| Formula | Space group | Case | Method | Result |
|---|---|---|---|---|
| monoclinic cobalt monogermanide | - | (100) face, 11.4 Å slab | PET-OMat-S (machine-learned potential) | surface energy per unit area 1.66 J m-2 |
| Al-Cu compound Al<sub>2</sub>Cu | P2/m | - | DFT (LDA) | N(E) within ~0.2 eV of E<sub>F</sub> 0.288 states/eV per atom |